Calculated properties

hexagonal ReCa3H7 (P63/mmc, #194) by DFT (r2SCAN) (remark: doubtful: it includes the strain energy of another functional's geometry) => formation energy from the elements -0.56 eV per atom